Computed values

Calculations on Ga3BN2P2 (space group P-4m2) (on the lattice of Al3BN2P2) with HSE06 yield a calculated E_gap of 1.25 eV.
With HISS, we obtain for NbPd2Al (space group P4/mmm) (at 6 GPa) a calculated E_gap of 0.00 eV.